Simulation summary

Compound & Symmetry & System & Functional & Remark & Result \\
\hline
4H-SiC & P63mc & O on C's site next to interstitial H, on the quasi-cubic site of C, net spin 0 μB at charge +1 and 1 μB at charge 0, in a metastable form at charge +1 & r2SCAN & such energies were too low in their lab check & vertical photoionization energy for electron emission from charge state 0 0.56 eV; photon energy of vertical emission on hole capture at charge 0, if radiative 2.05 eV \\
amorphous mixed oxide of indium, gallium and zinc in the atomic proportions 3:1:1 & - & O atom (bonded to 2 In and 1 Ga; 3.54 Å from the defect) at interstitial H (charge -1; as H on metal; nearest metals In at 1.9 Å, In at 1.9 Å, Ga at 3.2 Å, Ga at 3.3 Å and Ga at 3.3 Å) & r2SCAN & not checked against measurements; a learned potential made the glass; usually not the lowest form at this charge; without the cell's charged background, about 0.2 eV higher per unit of positive charge; with the core hole its sign may differ & initial-state contribution to the O 1s binding energy shift from the average over O atoms in the defect-free film 0.28 eV; initial-state chemical shift of the O 1s XPS binding energy from the same atom's defect-free value 0.06 eV \\
rutile TiO2 & P42/mnm & Ni on Ti's site, charge -1, spin 1/2, about C2h symmetry, nucleus: O with 2 Ti at 1.87 to 2.02 Å and 1 Ni at 1.91 Å, 1.91 Å from the atom with the most spin, mean of 4 alike & HSE06 & - & p-orbital spin population in the atom's PAW sphere -0.030 electrons \\
monoclinic HfO2 & P21/c, #14 & W-Lu pair (W_Hf–Lu_Hf), charge 0, spin 1/2, about C1 symmetry, nucleus: Lu with 7 O at 2.14 to 2.33 Å, part of the defect, 3.3 Å from the atom with the most spin & DD-PBE0 on HSE06 geometries & the isotropic part lacks core polarization & Fermi contact hyperfine coupling of ¹⁷⁵Lu 31.0 MHz; anisotropic ¹⁷⁵Lu hyperfine constant b (A∥ = a + 2b) 1.57 MHz \\
hydroxylated hexagonal La2O3(0001) surface with 10.0 OH/nm² & - & band of the bend of OH bonded to Hf and two La (the highest in wavenumber of 3 such; one mode per cell) at the reacting site after the step O-H* + HfCl4 → O-HfCl3* + HCl, supercell cross-section 1.2 nm² & PBEsol & not checked against measurements; one of several forms of this termination; the product may have lower forms & infrared intensity I_⊥ (per cell, field perpendicular to the surface plane) 35 km/mol \\
amorphous InGaO_x (In/Ga = 1/5) & - & O atom (bonded to 1 In and 2 Ga; 2.91 Å from the defect) at an O vacancy (charge +2; the missing O was bonded to 3 Ga; nearest metals Ga at 2.2 Å, Ga at 2.3 Å, Ga at 2.3 Å, Ga at 3.4 Å and In at 3.4 Å) & r2SCAN & such values missed their lab check; a learned potential made the glass & C_Q(¹⁷O) 5.93 MHz; quadrupolar asymmetry 0.39 \\
gaseous ReMe4 & - & name: tetramethylrhenium & binary-encounter-Bethe (BEB) theory on G0W0 levels//ωB97X-D3(BJ) & not checked against measurements & total electron-impact ionization cross section at 50 eV 21.1 Å²; total electron-impact ionization cross section at 70 eV 21.7 Å²; total electron-impact ionization cross section at 100 eV 20.7 Å²; total electron-impact ionization cross section at 200 eV 16.0 Å²; total electron-impact ionization cross section at 500 eV 9.19 Å²; total electron-impact ionization cross section at 1000 eV 5.52 Å² \\
Al2Au & Fm-3m, #225 & Co replacing Au, element-rich limits at μ_i = μ_i(pure element) or where a vacancy formation energy reaches zero, other compounds neglected & optB86b-vdW on r²SCAN geometries & not checked against measurements & heat of solution of bulk cobalt at the Au-rich limit 0.10 eV; heat of solution of bulk cobalt at the Al-rich limit -1.22 eV \\
gaseous InMe2(NMe2) & - & name: (dimethylamido)dimethylindium & binary-encounter-Bethe (BEB) theory on G0W0 levels//ωB97X-D3(BJ) & not checked against measurements & rate coefficient for ionization by electron impact (Maxwell–Boltzmann distribution, k_BT_e = 2 eV) 8.1e-16 m³/s; rate coefficient for ionization by electron impact (Maxwell–Boltzmann distribution, k_BT_e = 3 eV) 5.3e-15 m³/s; rate coefficient for ionization by electron impact (Maxwell–Boltzmann distribution, k_BT_e = 5 eV) 3e-14 m³/s; rate coefficient for ionization by electron impact (Maxwell–Boltzmann distribution, k_BT_e = 10 eV) 1.5e-13 m³/s \\
IrSi & Pnma, #62 & interstitial Br (Br_i) diffusion, ground state Br on an Si site with that Si atom ejected, highest saddle for diffusion in the (001) plane, Br coordinated by 3 Ir and 3 Si, host Si relaxed off lattice sites & r2SCAN & - & Bader charge on Br -0.34 e; V_Bader(Br) 16.6 Å³ \\
niobium cluster (n = 2) on a bare GaAs(110) substrate & - & prior to any reaction with the substrate & r²SCAN+rVV10 & this method missed its lab check; an atom lies within the surface; rests on an intact structure that is metastable against reacting with the surface & energy difference between heaped or upright and flat-lying structures (former minus latter) -0.27 eV \\
Nb & Im-3m, #229 & cleavage along the (211) plane, cleaved between atomic layers spaced 1.35 Å apart & PBEsol on rescaled r²SCAN geometries & not checked against measurements; may be of another magnetic state & relaxed cleavage energy (sum over both faces, 1×1 cell) 5.28 J/m2; rigid decohesion energy (sum over both surfaces, no relaxation) 5.60 J/m2; ideal cleavage strength (rigid separation, estimated at the opening where the r2SCAN stress peaks) 28.9 GPa \\
Al3O3N in non-crystalline form & - & reaction Al-N + H2 → Al-H + H-N of one molecule with one Al-N bond, at a representative 1.85 Å Al–N bond, with the attacked Al coordinated by 2 O and 2 N, and the leaving N by 4 Al at 85°, 107° and 125° to that bond & r²SCAN+rVV10 & barely checked against measurements; a learned potential made the glass; other bonds change too; probably about 0.2 eV too low, to judge by coupled cluster on molecules; the search is unsure in glasses with a metal; the attacked bond doesn't fully break & transition state energy E_TS (referenced to the free gas and pristine glass) 2.63 eV \\
α-cristobalite SiO2(101) surface with 4.9 single silanol groups per nm² & - & surface O atom (bonded to Si, and to Si of the adsorbate; 0.3 Å below the adsorbate-free surface's top heavy atom) beside the adsorbed product of the step O-SiMe2Cl* + O3 → O-SiMeCl(OOOMe)* (earlier: SiMe2Cl2 binds at O-H and loses Cl as HCl), adsorbed at an areal density of 0.61/nm² & r²SCAN on r²SCAN+rVV10 geometries & the product may have lower forms & initial-state Bader charge of O (no core hole) -1.63 e; q_Bader(O) with the core hole (hole charge included) -0.91 e \\
amorphous Al2O3 layer on a bixbyite-structured In2O3(001) substrate & - & O atom (bonded to 1 H at 0.98 Å, 1 Fe at 2.18 Å and 2 In at 2.32 to 2.37 Å; bonded to the added H and Fe; 4.5 Å into the bixbyite In2O3 from the interface) at Fe on In's site with added H (charge +1; spin moment 5 μB; 3.8 Å into the bixbyite In2O3 from the interface) in a stack & HSE06 & one small model of the interface & O IAO charge (ground state) -0.83 e \\
BP (F-43m) with Se on 3.12% of the P sites (1.3×10²¹ cm⁻³) & - & periodic array of neutral dopants, at the undoped r2SCAN lattice, no spin-orbit coupling & TASK on r²SCAN geometries & not checked against measurements & Fermi energy measured from the bottom of the conduction band for rigid filling of the undoped host bands with as many electrons 0.318 eV; rigid-band density of states at the Fermi level of the undoped host at the same electron concentration 6.4e+21 per eV per cm³ \\
bare C54-phase TiSi2(001) & - & O atom (bonded to C, and to Si and Ti of the surface; one of 2 alike) of intact adsorbed Mo(CO)6, adsorbed at an areal density of 0.64/nm² & RPBE ΔSCF on r²SCAN+rVV10 geometries & its lab check passed, but had no case like this; the thin slab distorts; the surface is metastable, as it has a lower form; at best metastable, as a reacted form is lower & O 1s BE (vs. E_F, one-point calibration to experiment) 531.64 eV \\
alpha-GaN & - & P-Fe pair (P_N–Fe_Ga), charge +1, spin 2, about C3v symmetry, nucleus: Ga with 4 N at 1.92 to 1.98 Å, 2.91 Å from the atom with the most spin, mean of 3 alike & HSE06 & may be spin-contaminated; the isotropic part lacks core polarization & gallium-69 hyperfine parameter along the principal axis of weakest coupling 5.98 MHz; intermediate-magnitude principal value of the ⁶⁹Ga hyperfine tensor 6.55 MHz; largest-magnitude principal value of the ⁶⁹Ga hyperfine tensor 8.68 MHz \\
dissociation of adsorbed C2H5 into C2H4* and H* on Si-terminated Mo5Si3(110) & - & - & RPBE//rev-vdW-DF2 & - & E_a from the adsorbed reactant 1.39 eV \\
non-crystalline SiBCN with 8 atom % H (represented by Si28B24N54C8H10) & - & reaction B-C + CH3OH → B-OCH3 + H-C of one molecule with one B-C bond, at a representative 1.6 Å B–C bond, with the attacked B coordinated by 2 N and 1 C, and the leaving C by 4 B at 108°, 118° and 119° to that bond & transition-state theory on r²SCAN+rVV10 & not checked against measurements; the glass is a bond-switching model; this glass's gap and easiest reactions may be those of defects; may be several orders of magnitude too high; no tunnelling or back reaction & base-10 logarithm of the unimolecular rate constant in s⁻¹ for reaction of the pre-reactive complex at 25 °C -25.5; log10(r/s⁻¹) for the per-bond rate r at 25 °C and an equilibrium gas pressure of 1 bar -25.5 \\
Ge(111) with a monolayer of H (one on each outermost Ge atom) & - & etch step (*Ge)2GeH2 + H(g) → (*Ge)GeH3 + *Ge• (H• breaking the Ge-Ge back bond; once the site has reacted with 1 H2), supercell cross-section 1.25 nm² & r²SCAN+rVV10 & includes the relief of any strain from the step before & zero-point term in the energy of reaction, referenced to the separated reactants 0.19 eV \\
O vacancy near the SiO2/Si0.5Ge0.5(001) interface, with Si0.5Ge0.5 strained to Si & - & 0.9 Å into the Si0.5Ge0.5 from interface 1, total charge 0, reaction: Si-Si + H2O → Si-OH + H-Si & r²SCAN + harmonic transition-state theory & one path at one site in one model; the bonds that change differ from those named; only H's modes are counted, with one too many at the saddle; no tunnelling; not checked against measurements & reverse H/D kinetic isotope effect at 125 °C 0.7; reverse H/D kinetic isotope effect at 400 °C 0.8 \\
amorphous InZnO_x (In/Zn = 1/5) & - & O atom (bonded to 1 In and 3 Zn; 2.53 Å from the defect) at an O vacancy holding two H (charge 0; as two H on metals; the missing O was bonded to 2 In and 2 Zn; nearest metals Zn at 2.1 Å, Zn at 2.1 Å, In at 2.2 Å, In at 2.8 Å and Zn at 3.2 Å) & LAK on r²SCAN geometries & such values missed their lab check; a learned potential made the glass & C_Q(¹⁷O) 2.07 MHz \\
the gas-phase ligand exchange Ti(CH3)Cl3 + SiH2I2 → Ti(CH3)Cl2I + SiH2ClI & - & - & transition-state theory with Eckart tunneling on PBE0-D3(BJ)//ωB97X-D3(BJ) & not checked against measurements & base-10 logarithm of the limiting high-pressure rate constant k_∞ in cm³ molecule⁻¹ s⁻¹ at 100 °C -27.5; base-10 logarithm of the limiting high-pressure rate constant k_∞ in cm³ molecule⁻¹ s⁻¹ at 200 °C -24.9; base-10 logarithm of the limiting high-pressure rate constant k_∞ in cm³ molecule⁻¹ s⁻¹ at 300 °C -23.2; base-10 logarithm of the limiting high-pressure rate constant k_∞ in cm³ molecule⁻¹ s⁻¹ at 400 °C -22.0 \\